Task: estimate the PBEsol + spin-orbit coupling result for Ba$_2$IrO$_3$ (space group Immm, orthorhombic).
Answer: plasma energy 2.9 eV, root mean square Fermi speed 0.42 ×10⁶ m/s, coupling weighted logarithmic mean phonon energy 22 meV, coupling weighted root mean square phonon energy 38 meV, lambda times mean square phonon energy 150 meV² and phonon energy below which half of lambda lies 17 meV

Task: estimate the r2SCAN+rVV10 and r2SCAN result for bismuth tellurochloride (BiTeCl) (space group P6$_3$mc, hexagonal) (remark: signs depend on the cell's orientation).
Answer: piezoelectric strain coefficient (d15) 14.4 pC/N, piezoelectric strain coefficient (d31) 2.7 pC/N and piezoelectric strain coefficient (d33) 8.2 pC/N